Relaxed structures from a DFT study of interstitial Ag at the Zn core of the 30° Shockley partial in ZnS (F-43m)

They can include metastable forms and reference structures, such as a clean host or a free molecule. Learned potentials proposed many of the starting structures, and made any amorphous part.

The defect in the dipole's cell (AgS288Zn288, charge -1), relaxed in r2SCAN:
577
Lattice="20.4859 -18.6917 0.9476 19.2474 18.6917 -1.1336 0 0 15.2456" pbc="T T T"
Zn 25.903 9.776 -0.551
Zn 23.725 6.665 -0.461
S 10.455 8.915 -0.534
S 23.708 8.981 -0.46
S 25.895 12.085 -0.497
S 14.909 5.803 -0.392
S 21.548 5.848 -0.381
Zn 17.106 6.582 -0.363
S 17.1 8.924 -0.393
Zn 12.667 9.678 -0.445
Zn 19.299 9.715 -0.397
S 12.693 12.032 -0.435
S 19.314 12.05 -0.371
Zn 14.909 12.802 -0.375
Zn 21.517 12.851 -0.404
S 21.551 15.181 -0.334
Zn 17.177 15.941 -0.292
S 17.445 -0.398 -0.059
Zn 19.609 0.39 -0.071
Zn 12.99 0.327 -0.015
S 21.995 -3.501 0.101
Zn 17.558 -2.725 0.102
Zn 24.189 -2.726 0.12
S 26.527 -6.599 0.249
S 15.39 -3.517 0.175
S 28.766 -3.482 0.246
Zn 28.749 -5.841 0.329
S 13.264 -6.653 0.36
Zn 11.034 -2.73 0.392
Zn 8.856 -5.834 0.551
S 8.838 -3.537 0.64
S 35.445 -3.546 0.644
Zn 30.992 -2.729 0.589
Zn 4.514 -2.701 0.745
S 37.783 -0.41 0.761
Zn 35.613 0.385 0.806
S 4.581 -0.368 0.853
S 31.153 -0.382 0.897
Zn 2.42 0.416 0.919
Zn 9.136 0.309 0.967
S 35.745 2.715 0.986
Zn 4.832 3.521 1.1
Zn 31.427 3.584 1.126
S 9.324 2.676 1.227
S 31.444 5.895 1.18
S 29.228 2.87 1.306
Zn 7.121 6.598 1.263
Zn 27.027 6.718 1.311
S 27.01 9.021 1.347
S 27.22 -0.535 1.35
S 11.561 5.759 1.426
S 24.849 5.904 1.434
Zn 24.812 12.875 1.424
Zn 11.572 3.372 1.47
Zn 24.896 3.594 1.464
S 18.241 5.828 1.548
Zn 13.764 6.545 1.501
Zn 20.431 6.617 1.528
S 13.777 8.903 1.466
S 20.412 8.947 1.507
Zn 15.982 9.686 1.51
Zn 22.608 9.746 1.461
S 16.008 12.03 1.53
S 22.609 12.07 1.494
Zn 18.215 12.823 1.539
S 16.118 2.711 1.612
S 22.746 2.754 1.611
Zn 18.301 3.492 1.632
S 18.261 15.16 1.607
Zn 20.473 15.967 1.581
S 20.762 -0.382 1.846
Zn 16.309 0.377 1.826
Zn 22.931 0.443 1.776
Zn 29.266 0.574 1.827
S 14.165 -0.41 1.894
S 23.082 -15.938 2.031
S 18.694 -3.497 2.015
S 25.326 -3.511 2.05
Zn 20.878 -2.719 2
Zn 18.7 -15.173 2.064
S 18.762 -12.841 2.132
S 25.374 -12.823 2.126
Zn 20.967 -12.054 2.107
S 20.984 -9.717 2.127
Zn 23.19 -8.948 2.135
S 23.178 -6.608 2.1
Zn 25.384 -5.854 2.14
Zn 18.747 -5.827 2.099
Zn 27.534 -2.763 2.085
Zn 14.26 -2.727 2.075
Zn 14.402 -12.045 2.215
S 27.622 -9.731 2.208
Zn 16.584 -8.936 2.171
S 16.559 -6.613 2.154
S 14.393 -9.731 2.251
Zn 29.838 -8.974 2.304
S 29.85 -6.605 2.265
Zn 12.16 -5.864 2.272
S 12.125 -3.577 2.262
Zn 9.974 -8.923 2.387
S 9.955 -6.621 2.441
Zn 32.077 -5.875 2.412
S 32.121 -3.525 2.48
S 5.578 -3.5 2.636
Zn 34.355 -2.766 2.555
Zn 7.793 -2.691 2.567
S 34.539 -0.428 2.708
Zn 38.879 0.398 2.68
S 1.319 -0.386 2.817
S 7.832 -0.384 2.752
Zn 5.703 0.411 2.764
Zn 32.396 0.391 2.779
Zn 34.679 3.518 2.903
S 32.484 2.73 3
S 5.928 2.751 3.007
Zn 27.147 0.893 3.101
Zn 8.199 3.438 3.117
Zn 30.376 6.71 3.1
Zn 28.226 3.769 3.246
S 8.219 5.81 3.175
S 28.152 6.036 3.221
Zn 10.445 6.544 3.313
S 10.457 8.914 3.269
Zn 25.904 9.774 3.272
S 25.894 12.084 3.32
S 12.763 2.669 3.418
S 26.05 2.873 3.353
S 14.908 5.805 3.418
S 21.555 5.845 3.434
Zn 17.105 6.585 3.447
Zn 23.742 6.639 3.366
S 17.099 8.926 3.418
S 23.714 8.962 3.359
Zn 12.668 9.679 3.364
Zn 19.299 9.716 3.414
S 12.693 12.032 3.372
S 19.313 12.051 3.44
Zn 14.907 12.803 3.437
Zn 21.517 12.852 3.407
S 19.444 2.723 3.548
Zn 14.949 3.456 3.495
Zn 21.617 3.519 3.514
S 21.55 15.181 3.477
Zn 17.176 15.942 3.521
S 10.929 -0.537 3.702
S 17.445 -0.394 3.743
S 24.003 -0.41 3.745
Zn 19.607 0.394 3.721
Zn 12.988 0.329 3.794
Zn 21.994 -15.162 3.941
S 22.001 -3.512 3.923
Zn 17.562 -2.721 3.912
Zn 24.189 -2.747 3.933
S 19.78 -15.958 3.963
S 22.064 -12.822 4.01
Zn 17.678 -12.053 4.045
Zn 24.281 -12.048 4.031
S 24.308 -9.699 4.046
Zn 19.881 -8.942 4.034
S 19.863 -6.61 4.008
Zn 22.06 -5.846 4.004
S 15.394 -3.51 3.985
S 15.482 -12.848 4.108
S 17.684 -9.725 4.072
Zn 26.525 -8.938 4.105
S 26.534 -6.575 4.062
Zn 15.445 -5.826 4.062
Zn 28.742 -5.775 4.142
S 28.747 -3.381 4.065
Zn 13.299 -8.941 4.167
S 13.271 -6.639 4.171
Zn 11.033 -2.728 4.204
S 11.092 -9.68 4.281
Zn 8.856 -5.833 4.365
Zn 31.018 -2.705 4.373
Zn 29.178 0.627 4.427
S 8.838 -3.536 4.453
S 35.444 -3.546 4.459
Zn 4.514 -2.702 4.556
S 37.787 -0.41 4.582
Zn 35.616 0.383 4.637
S 4.581 -0.369 4.665
S 31.265 -0.381 4.661
Zn 2.42 0.416 4.732
Zn 9.133 0.309 4.778
S 35.748 2.716 4.799
Zn 4.832 3.52 4.912
Zn 31.455 3.594 4.927
S 9.323 2.676 5.038
S 31.458 5.905 4.988
Ag 25.989 -0.293 5.06
S 29.267 2.908 5.125
Zn 7.121 6.595 5.073
S 11.56 5.759 5.234
Zn 27.019 6.705 5.154
S 27.005 9.01 5.174
Zn 24.81 12.875 5.238
Zn 11.57 3.372 5.28
Zn 24.914 3.5 5.325
S 24.858 5.834 5.261
Zn 13.763 6.546 5.312
Zn 20.429 6.615 5.337
S 13.775 8.903 5.277
S 20.41 8.946 5.317
Zn 15.98 9.686 5.321
Zn 22.607 9.744 5.269
S 16.006 12.03 5.342
S 22.608 12.068 5.304
Zn 18.213 12.822 5.35
S 16.116 2.71 5.42
S 22.74 2.719 5.422
Zn 18.297 3.492 5.438
S 18.238 5.828 5.357
S 18.261 15.159 5.42
Zn 20.472 15.966 5.393
Zn 16.307 0.377 5.632
Zn 22.844 0.394 5.599
S 14.163 -0.411 5.702
S 20.697 -0.403 5.656
S 23.082 -15.939 5.844
S 18.685 -3.506 5.827
Zn 20.867 -2.733 5.812
Zn 18.702 -15.171 5.877
S 18.767 -12.837 5.945
S 25.374 -12.824 5.937
Zn 20.972 -12.045 5.919
S 20.996 -9.705 5.939
Zn 23.204 -8.925 5.948
S 23.212 -6.576 5.916
Zn 18.744 -5.833 5.911
S 25.444 -3.425 5.877
Zn 14.258 -2.728 5.886
Zn 14.413 -12.039 6.025
S 27.623 -9.734 6.016
Zn 16.587 -8.935 5.983
S 16.558 -6.615 5.966
Zn 25.423 -5.803 5.96
S 14.397 -9.727 6.063
Zn 29.839 -8.979 6.104
S 29.848 -6.611 6.059
Zn 12.158 -5.867 6.085
S 12.123 -3.58 6.074
Zn 27.734 -2.743 6.067
Zn 9.97 -8.929 6.203
Zn 32.074 -5.877 6.219
S 9.952 -6.626 6.255
S 32.115 -3.527 6.283
S 28.047 -0.387 6.33
S 5.577 -3.501 6.448
Zn 34.349 -2.762 6.367
Zn 7.792 -2.691 6.38
S 34.506 -0.422 6.531
Zn 38.879 0.396 6.498
S 1.319 -0.387 6.631
S 7.83 -0.385 6.564
Zn 5.701 0.41 6.576
Zn 32.344 0.403 6.58
Zn 34.686 3.514 6.717
S 5.928 2.75 6.818
S 32.489 2.725 6.813
Zn 8.199 3.437 6.929
Zn 30.342 6.666 6.903
Zn 28.158 3.631 7.021
S 8.218 5.808 6.986
S 28.13 5.929 7.041
Zn 10.445 6.542 7.123
S 10.454 8.912 7.077
Zn 25.899 9.772 7.09
S 25.892 12.081 7.134
S 12.76 2.667 7.227
S 26.017 2.728 7.249
S 14.906 5.804 7.228
S 21.55 5.838 7.241
Zn 23.737 6.634 7.161
S 17.096 8.925 7.229
S 23.71 8.957 7.165
Zn 12.665 9.678 7.175
Zn 19.296 9.716 7.223
S 12.69 12.033 7.182
Zn 14.905 12.803 7.248
Zn 21.515 12.851 7.216
Zn 14.947 3.455 7.304
Zn 21.609 3.512 7.316
Zn 17.102 6.584 7.256
S 19.311 12.05 7.251
S 21.549 15.18 7.288
Zn 17.174 15.941 7.332
S 19.434 2.721 7.356
S 10.926 -0.541 7.512
S 24.023 -0.396 7.544
Zn 19.582 0.395 7.54
S 17.427 -0.4 7.557
Zn 12.985 0.327 7.603
S 22.02 -3.494 7.725
Zn 17.553 -2.727 7.723
Zn 26.167 0.446 7.725
S 19.779 -15.959 7.778
Zn 21.993 -15.165 7.753
S 22.061 -12.825 7.822
Zn 24.277 -12.055 7.842
Zn 19.883 -8.939 7.846
S 19.869 -6.605 7.817
Zn 22.066 -5.833 7.813
S 15.386 -3.519 7.797
Zn 24.222 -2.742 7.756
S 15.48 -12.852 7.922
Zn 17.677 -12.054 7.858
S 17.685 -9.725 7.884
S 24.301 -9.708 7.858
Zn 26.518 -8.959 7.914
S 26.529 -6.601 7.878
Zn 15.436 -5.836 7.873
Zn 13.283 -8.961 7.977
S 13.262 -6.655 7.982
Zn 28.761 -5.895 7.988
S 28.81 -3.545 7.981
Zn 11.031 -2.732 8.016
S 11.076 -9.717 8.092
Zn 8.853 -5.836 8.178
Zn 31.032 -2.778 8.208
S 8.836 -3.54 8.265
S 35.441 -3.545 8.271
Zn 4.514 -2.703 8.368
S 37.775 -0.411 8.396
Zn 35.6 0.379 8.448
S 4.581 -0.37 8.477
S 31.203 -0.426 8.466
Zn 2.42 0.414 8.545
Zn 29.128 0.494 8.472
Zn 9.132 0.308 8.588
S 35.745 2.71 8.617
Zn 4.831 3.517 8.723
Zn 31.423 3.55 8.717
S 9.323 2.674 8.849
S 31.427 5.861 8.795
S 29.229 2.762 8.891
Zn 7.119 6.588 8.886
S 11.56 5.756 9.046
Zn 27.023 6.683 8.957
S 27.006 8.99 8.983
Zn 11.571 3.369 9.093
Zn 24.876 3.554 9.125
S 24.843 5.867 9.072
Zn 13.762 6.544 9.124
Zn 20.425 6.614 9.143
S 13.774 8.903 9.088
S 20.407 8.945 9.125
Zn 15.979 9.685 9.133
Zn 22.603 9.743 9.074
S 22.606 12.068 9.113
Zn 24.808 12.875 9.05
S 16.11 2.708 9.231
S 22.721 2.725 9.232
Zn 18.291 3.492 9.247
S 18.235 5.827 9.167
S 16.005 12.03 9.153
Zn 18.213 12.822 9.161
S 18.259 15.159 9.231
Zn 20.471 15.966 9.204
S 20.71 -0.399 9.449
Zn 16.294 0.375 9.444
Zn 22.867 0.404 9.429
S 14.153 -0.415 9.514
S 18.686 -3.507 9.634
Zn 20.869 -2.731 9.616
S 27.321 -0.417 9.577
S 23.081 -15.94 9.656
Zn 18.699 -15.175 9.691
S 25.372 -12.828 9.749
Zn 20.966 -12.054 9.731
S 23.184 -6.603 9.727
Zn 18.74 -5.836 9.719
S 25.353 -3.503 9.687
Zn 14.253 -2.733 9.698
S 18.76 -12.842 9.758
Zn 14.387 -12.063 9.833
S 20.984 -9.717 9.752
S 27.621 -9.743 9.83
Zn 16.575 -8.946 9.793
Zn 23.19 -8.945 9.761
S 16.553 -6.623 9.775
Zn 25.392 -5.852 9.773
Zn 27.566 -2.762 9.779
S 14.383 -9.747 9.873
Zn 29.845 -9.013 9.932
S 29.869 -6.656 9.905
Zn 12.154 -5.874 9.895
S 12.119 -3.586 9.885
Zn 9.967 -8.94 10.011
Zn 32.084 -5.893 10.041
S 9.95 -6.636 10.065
S 32.13 -3.539 10.122
Zn 34.357 -2.765 10.185
Zn 7.793 -2.693 10.192
S 5.577 -3.501 10.26
S 34.469 -0.42 10.341
Zn 38.873 0.395 10.309
S 1.314 -0.387 10.443
S 7.833 -0.387 10.376
Zn 5.704 0.409 10.387
Zn 32.31 0.412 10.39
Zn 34.671 3.511 10.525
S 5.929 2.748 10.629
S 32.463 2.727 10.622
Zn 8.2 3.433 10.741
Zn 30.337 6.654 10.713
Zn 28.128 3.574 10.803
S 8.219 5.804 10.799
S 28.136 5.882 10.836
Zn 10.448 6.53 10.94
S 10.463 8.896 10.901
Zn 25.9 9.767 10.896
S 25.893 12.077 10.943
S 12.761 2.666 11.042
S 25.979 2.757 11.04
S 14.906 5.802 11.041
Zn 23.722 6.651 10.975
S 17.097 8.923 11.04
S 23.705 8.97 10.976
Zn 12.67 9.674 10.992
Zn 19.296 9.714 11.034
S 12.697 12.028 11.005
Zn 21.514 12.852 11.025
Zn 14.948 3.453 11.119
Zn 21.595 3.518 11.127
S 21.542 5.844 11.051
Zn 17.103 6.582 11.07
S 19.312 12.049 11.061
Zn 14.91 12.803 11.063
S 21.55 15.181 11.098
Zn 17.176 15.942 11.146
S 19.425 2.719 11.165
S 10.929 -0.542 11.328
S 23.974 -0.4 11.345
Zn 19.577 0.39 11.334
Zn 26.098 0.459 11.323
S 17.422 -0.404 11.362
Zn 12.988 0.326 11.421
S 21.998 -3.502 11.538
Zn 17.551 -2.731 11.531
S 19.777 -15.961 11.591
Zn 21.992 -15.166 11.566
S 22.059 -12.827 11.634
S 19.858 -6.612 11.629
Zn 22.054 -5.839 11.625
S 15.384 -3.523 11.606
Zn 24.193 -2.735 11.563
S 15.467 -12.856 11.731
Zn 17.667 -12.059 11.668
Zn 24.277 -12.057 11.654
S 17.676 -9.73 11.694
S 24.302 -9.71 11.669
Zn 26.52 -8.959 11.727
Zn 19.874 -8.945 11.657
S 26.527 -6.601 11.689
Zn 15.433 -5.84 11.683
S 28.761 -3.474 11.708
Zn 13.278 -8.967 11.787
S 13.259 -6.661 11.792
Zn 28.746 -5.845 11.776
Zn 11.032 -2.734 11.828
S 11.072 -9.729 11.901
Zn 8.854 -5.839 11.988
Zn 30.995 -2.776 12.016
S 8.836 -3.542 12.076
S 35.444 -3.544 12.088
Zn 4.513 -2.701 12.178
S 37.76 -0.408 12.204
S 4.582 -0.369 12.288
S 31.183 -0.411 12.297
Zn 35.581 0.38 12.257
Zn 9.135 0.307 12.402
Zn 2.422 0.415 12.353
S 35.734 2.711 12.424
Zn 4.833 3.517 12.534
Zn 31.451 3.584 12.546
S 31.435 5.886 12.612
Zn 29.233 0.617 12.71
S 9.324 2.675 12.662
S 29.236 2.862 12.732
Zn 7.121 6.589 12.697
Zn 27.028 6.673 12.751
S 27.01 8.983 12.783
Zn 11.572 3.369 12.907
Zn 24.862 3.575 12.926
S 11.561 5.755 12.864
S 24.838 5.884 12.876
Zn 13.764 6.543 12.937
S 13.778 8.9 12.904
S 20.407 8.947 12.938
Zn 15.983 9.683 12.945
Zn 22.6 9.752 12.886
S 22.606 12.075 12.924
Zn 24.808 12.878 12.857
S 16.115 2.706 13.046
S 22.71 2.735 13.038
S 18.236 5.824 12.981
Zn 20.424 6.616 12.959
S 16.01 12.028 12.966
Zn 18.216 12.821 12.973
S 18.264 15.158 13.041
Zn 20.474 15.966 13.015
S 27.3 -0.409 13.146
Zn 18.297 3.487 13.065
Zn 22.82 0.409 13.205
S 14.166 -0.414 13.33
S 20.676 -0.402 13.255
Zn 16.311 0.373 13.263
S 18.676 -3.51 13.446
Zn 20.857 -2.731 13.428
S 23.083 -15.941 13.466
Zn 18.692 -15.175 13.5
Zn 20.963 -12.054 13.542
S 23.184 -6.599 13.537
Zn 18.736 -5.837 13.531
S 25.353 -3.486 13.49
Zn 14.258 -2.733 13.51
S 18.756 -12.843 13.566
S 25.373 -12.828 13.559
Zn 14.395 -12.051 13.648
S 20.983 -9.716 13.562
S 27.623 -9.742 13.64
Zn 16.576 -8.943 13.605
Zn 23.19 -8.943 13.57
S 16.55 -6.622 13.587
Zn 25.391 -5.839 13.581
Zn 27.57 -2.752 13.564
S 14.385 -9.739 13.685
Zn 29.842 -8.997 13.735
S 29.86 -6.635 13.692
Zn 12.156 -5.873 13.706
S 12.123 -3.586 13.697
Zn 9.968 -8.941 13.82
S 9.952 -6.637 13.875
Zn 32.076 -5.878 13.852
S 32.11 -3.522 13.929
Zn 34.344 -2.763 13.994
Zn 7.793 -2.691 14.002
S 5.577 -3.498 14.07
Zn 38.879 0.396 14.109
S 1.318 -0.387 14.25
S 7.832 -0.385 14.188
S 34.463 -0.418 14.157
Zn 5.704 0.411 14.199
Zn 32.308 0.419 14.253
Zn 34.674 3.516 14.341
S 32.466 2.737 14.444
S 5.929 2.751 14.442
Zn 30.341 6.669 14.537
Zn 8.2 3.437 14.553
S 8.219 5.809 14.612
Zn 28.13 3.618 14.671
S 28.132 5.921 14.652
S 25.981 2.773 14.811
Zn 10.446 6.544 14.751
Zn 26.048 0.465 14.899
S 12.764 2.666 14.854
Zn 14.951 3.454 14.931
Zn 21.607 3.521 14.944
S 19.437 2.719 14.985
S 10.93 -0.539 15.136
S 23.937 -0.396 15.104
S 19.778 -15.96 15.396
Zn 21.992 -15.165 15.374
S 22.06 -12.827 15.443
S 19.858 -6.61 15.439
Zn 22.054 -5.837 15.434
S 15.472 -12.851 15.543
Zn 17.672 -12.056 15.48
Zn 24.278 -12.056 15.463
S 17.679 -9.727 15.505
S 24.302 -9.71 15.478
Zn 26.519 -8.956 15.535
Zn 19.877 -8.943 15.468
Zn 15.438 -5.834 15.497
Zn 13.283 -8.959 15.602
S 11.076 -9.714 15.715
